AlSb in P63/mmc was studied in GGA-PBEsol, where its average band velocity magnitude at E$_F$ equals 8.494 10⁵ m/s and its energy difference ΔE with respect to the zincblende phase equals 120.7 meV per atom.
NiP in Cmcm was studied in AM05, where its average band velocity magnitude at E$_F$ equals 6.311 10⁵ m/s.
Within r²SCAN, InGaSb2 in P2/m (on the lattice of InAuSb2) (remark: doubtful) is found to have an average band velocity magnitude at E$_F$ of 8.777 10⁵ m/s.
Within HSE, IrMo$_2$Rh in No. 47 is found to have an average band velocity magnitude at E$_F$ of 7.729 10⁵ m/s.
Within r²SCAN, Ba$_3$La in No. 123 is found to have an average band velocity magnitude at E$_F$ of 3.131 10⁵ m/s.
Within LDA, Ag$_3$Sn in No. 25 (remark: doubtful) is found to have an average band velocity magnitude at E$_F$ of 9.589 10⁵ m/s.
Within MS-B86bl, Y2RuNi in P4/mmm (remark: doubtful) is found to have an average band velocity magnitude at E$_F$ of 4.435 10⁵ m/s.
Within HSE, Hf2ZnN in R-3m (+2.4% biaxial strain in the (0001) plane, other dimensions held) (remark: doubtful) is found to have an average band velocity magnitude at E$_F$ of 6.146 10⁵ m/s.
Within PBEsol+SOC, L1₂-ordered AgPt$_3$ (+0.8% biaxial strain in the (001) plane) is found to have an average band velocity magnitude at E$_F$ of 3.528 10⁵ m/s.
Within rVV10, vulcanite CuTe in No. 59 (+4.5% biaxial strain in the (001) plane, other dimensions held) is found to have an average band velocity magnitude at E$_F$ of 5.512 10⁵ m/s, an E$_{strain}$ of 23.32 meV per atom and an average in-plane normal stress (+ tensile, − compressive) of 3.057 GPa.
AgSrZn in No. 187 (on the lattice of SrAuAg) was studied in mBEEF (remark: doubtful), where its average band velocity magnitude at E$_F$ equals 5.880 10⁵ m/s.
Within LDA, PdTi$_3$ in No. 139 is found to have an average band velocity magnitude at E$_F$ of 1.815 10⁵ m/s.
Within r²SCAN, dhcp Pd is found to have an average band velocity magnitude at E$_F$ of 2.388 10⁵ m/s and a total energy with respect to the face-centered cubic phase of 14.95 meV per atom.
Pt$_3$Ru in No. 47 (on the lattice of RuIr3) was studied in BEEF-vdW (remark: doubtful), where its average band velocity magnitude at E$_F$ equals 3.374 10⁵ m/s.
Within HSE, CdRh$_2$Zn in No. 225 (remark: doubtful) is found to have an average band velocity magnitude at E$_F$ of 7.715 10⁵ m/s.
Within optB88-vdW, IrAl3 in P-3m1 (remark: doubtful) is found to have an average band velocity magnitude at E$_F$ of 5.588 10⁵ m/s.